| formula | case | theory | remark | result |
|---|---|---|---|---|
| zinc blende Ge0.5Si0.5 | phosphorus on the germanium site | r2SCAN with HSE06 band edges | not converged with the cell's size; this method missed its lab check | ε(1+/0) − E_v 1.03 eV; E_c − ε(1+/0) 0.06 eV |
| amorphous SiC:H dielectric whose H atomic fraction is 42% (represented by Si40C44H60) | reaction Si-H + H2O → Si-OH + H2 of one molecule with one Si-H bond, one bond (1.48 Å) selected as representative, nearest neighbors of the attacked Si: H 1.48 Å, C 1.85 Å, C 1.87 Å, C 1.89 Å, leaving H bonded to 1 Si | PBE0-D3(BJ) on r2SCAN+rVV10 geometries | barely checked against measurements; the glass is a bond-switching model; probably about 0.2 eV too low, to judge by coupled cluster on molecules | saddle-point energy (isolated molecule + pristine glass taken as zero) 1.95 eV; ΔE‡ relative to the molecule's lowest minimum beside the bond 2.25 eV |
| methylated amorphous SiO2 with 2.8 Si-CH3/nm² and 1.4 OH/nm² (model of SiOCH) | Si2H6 adsorbed, 10 Pa gas pressure, 1.45 nm² cell | transition-state theory on rev-vdW-DF2//r2SCAN+rVV10 | not checked against measurements; one patch of a glass that a learned potential made; the slab may have a lower form | log10 of the equilibrium fractional coverage by the intact molecule at 250 °C, ignoring reactions -7.7 |
| GaN | fluorine interstitial defect, defect charge of -1 | DFT-PBEsol | - | on-site force constant of F along the softest direction 11.3 eV/Å²; on-site force constant of F along the intermediate principal axis 15.0 eV/Å²; on-site spring constant k_max of fluorine in the direction of greatest stiffness 15.0 eV/Å² |